Computed values

When NaO₂I (space group C2/c) is calculated with HSEsol, the threshold energy for strong absorption (10 per micrometer) is 2.836 eV, the optical reflectance for 589 nm light is 18.00 %, the RI at 589 nm is 2.472, the extinction coefficient k at 589 nm is 0.056, the RI at 193 nm is 1.804 and the extinction coefficient k at 193 nm is 0.970.
In the lab, unstrained KNbO3 (Amm2) shows a refractive index of 2.2 (single crystal, at 633 nm). When KNbO₃ (space group Pm-3m) (+2% uniaxial strain along [001]) is calculated with AK13, the threshold energy for strong absorption (10 per micrometer) is 2.691 eV, the optical reflectance for 589 nm light is 20.60 %, the RI at 589 nm is 2.662, the extinction coefficient k at 589 nm is 0.000, the RI at 193 nm is 1.584 and the extinction coefficient k at 193 nm is 0.771.